Computed values

| crystal | symmetry | functional | mean electron effective mass [electron masses] |
|---|---|---|---|
| Cs₅AuP₂ | P6₃/mmc | r²SCAN+rVV10 | 0.42 |
| Ca₂RuSbO₆ | P2₁/c | DFT-r2SCAN | 25.00 |
| TlTiSbO₆ | P312 | DFT-r2SCAN | 0.32 |
| BaSrMg₂F₈ | I-4 | DFT-r2SCAN | 0.54 |
| (NO)(SO₃Cl) | P2₁/c | r²SCAN+rVV10 | 15.00 |
| Ba₅P₄ | Cmce | HSE06+SOC | 2.00 |
| Na₃Rh₂NpS₆ | C2/m | DFT-r2SCAN | 1.30 |
| CaGeCl4 | C2 | r²SCAN+rVV10 | 0.85 |
| Ac₃Al₂MoO₉ | P-3m1 | r²SCAN+U | 0.48 |
| Y₂PoS₂ | P-3m1 | r²SCAN+rVV10 | 0.60 |
| C6H24I2N4O2 | P21/c | r²SCAN+rVV10 | 0.96 |
| HgHfF6 | R-3 | DFT-r2SCAN | 0.79 |
| Tl₃CaCd₂F₉ | P-3m1 | DFT-r2SCAN | 0.56 |
| Sr2IrNbO6 | C2/m | DFT-r2SCAN | 0.53 |
| TlCaYCl₆ | P-31c | r²SCAN+rVV10 | 1.80 |
| NaPF₆ | Fm-3m | DFT-r2SCAN | 0.66 |
| Ca₂Bi₂O₅ | P2₁/c | DFT-r2SCAN | 1.00 |
| CuScSe₂ | C2/m | DFT-r2SCAN | 1.00 |
| C₁₃H₁₂O₅ | P2₁ | r²SCAN+rVV10 | 16.00 |
| GaBF₄ | I-42m | DFT-r2SCAN | 0.92 |
| CaHgAl₂Br₈ | R-3 | r²SCAN+rVV10 | 2.00 |
| Rb₂NaAsBr₆ | P2₁/c | r²SCAN+rVV10 | 0.69 |
| C15H18Cl2O | C2 | r²SCAN+rVV10 | 6.70 |
| FeC₆N₂H₄Br₂ | Pmc2₁ | r²SCAN+rVV10 | 3.70 |
| Ba₃Cu₃Sc₃InO₁₂ | I222 | DFT-r2SCAN | 3.70 |
| RbIBr₄ | C2/c | r²SCAN+rVV10 | 2.50 |
| C₁₂H₆N₄ | C2/c | r²SCAN+rVV10 | 2.90 |
| K2SbO2(PO4) | Pnma | DFT-r2SCAN | 0.68 |
| Ba₄ZrTi₃O₁₂ | R-3m | DFT-r2SCAN | 0.88 |
| TlScSnF6 | P3 | DFT-r2SCAN | 1.20 |
| ZnNi₃B₄O₁₀ | P1 | r²SCAN+U | 14.00 |
| SnSb₂O₆ | P-31m | DFT-r2SCAN | 0.39 |